Computed values

monoclinic ZrO2 (space group P21/c), Ca on Zr's site next to F on O's site, charge 0, spin 1/2, on the O site with 3 Zr at a mean 2.09 Å, about C1 symmetry, nucleus: Zr with 7 O at 2.04 to 2.35 Å, 2.06 Å from the atom with the most spin by HSE (remark: this charge is never the stable one; the isotropic part is numerically unsure by about 3 MHz; the isotropic part lacks core polarization) => smallest-magnitude principal value of the ⁹¹Zr hyperfine tensor 14.4 MHz, intermediate-magnitude principal value of the ⁹¹Zr hyperfine tensor 16.7 MHz, A(⁹¹Zr) principal value (largest in magnitude) 18.3 MHz
ZrSiO4 (space group I41/amd), F on O's site next to interstitial H, charge +1, spin 1/2, about C1 symmetry, nucleus: Zr with 7 O at 2.12 to 2.49 Å and 1 F at 2.35 Å, with the most spin by HSE (remark: hardly checked against measurements for such a metal; this charge is never the stable one; much of the isotropic part may be the PAW potential's error; the isotropic part is numerically unsure by about 3 MHz; the orbital term is left out, and may be large; the isotropic part lacks core polarization) => smallest-magnitude principal value of the ⁹¹Zr hyperfine tensor 130 MHz, intermediate-magnitude principal value of the ⁹¹Zr hyperfine tensor 146 MHz, A(⁹¹Zr) principal value (largest in magnitude) 220 MHz